{"formula": "LiNi2Si4", "sg": "R-3m, rhombohedral", "xc": "DFT (r2SCAN)", "bulk modulus B [GPa]": 70}
{"formula": "W3Mo5", "sg": "Pmm2, orthorhombic", "xc": "DFT (r2SCAN)", "bulk modulus B [GPa]": 290}
{"formula": "La3Ge2", "sg": "R-3, rhombohedral", "xc": "DFT (r2SCAN)", "bulk modulus B [GPa]": 52}
{"formula": "SrCdB8O14", "sg": "Pm", "xc": "DFT (r2SCAN)", "bulk modulus B [GPa]": 143}
{"formula": "NiIr4", "sg": "I4/m", "xc": "DFT (r2SCAN)", "bulk modulus B [GPa]": 338}
{"formula": "Pb(CO3)2", "sg": "I-42d, tetragonal", "xc": "DFT (r2SCAN)", "bulk modulus B [GPa]": 13}
{"formula": "CoFe4Se4", "sg": "I4/m, tetragonal", "xc": "DFT (r2SCAN)", "bulk modulus B [GPa]": 68}
{"formula": "Ti2Sn2F15", "sg": "P1, triclinic", "xc": "r²SCAN+U+rVV10", "bulk modulus B [GPa]": 16}